Simulation summary

We ran RPBE-D3//r²SCAN+rVV10 on GeH4 adsorbed on 4H-SiC(0001) with monolayer H termination of the top Si atoms (molecular adsorbate, areal density 1.02 nm⁻²) (remark: not checked against measurements) and found that its adsorption energy (negative if bound) is -0.16 eV. When Ni(CO)4 adsorbed on the Si-terminated NiSi2(111) surface precovered with 15.6 Si atoms/nm² (1.15 nm² surface supercell) is calculated with rev-vdW-DF2 (remark: this method missed its lab check on clean surfaces), the adsorption energy (negative if bound) is -0.31 eV and the change in adsorption energy from the clean surface (positive if weaker) is 0.06 eV.